Simulation summary

compound, system, functional, remark, log10 of the uptake rate on Si3N4 over that on SiO2 (250 °C), log10 of the uptake rate on Si3N4 over that on SiO2 (400 °C)
amorphous Si3N4 with 4.3 NH2 and 4.3 NH per 100 Å² versus amorphous SiO2 with 4.1 OH per 100 Å², "initial uptake of MoCl5 after the inhibitor trimethoxy(propyl)silane (100 Pa; a layer with a one-molecule gap in each cell wherever it stays), precursor at 10 Pa", transition-state theory on rev-vdW-DF2//r2SCAN+rVV10 (no better than guessing on published processes), "this method missed its lab check on sticking probabilities; first steps on ideal surfaces, not a film's selectivity; one patch of a glass that a learned potential made; the slab has a lower form; this approach missed its lab check on selectivity; uptake on Si3N4 may be too high; uptake on SiO2 may be too low", 2.0, 2.0